Computed values

BeAs in P21/m, #11 by Slack's formula on r²SCAN's elastic constants => lattice thermal conductivity at 300 K by Slack's formula 19.7 W/(m K)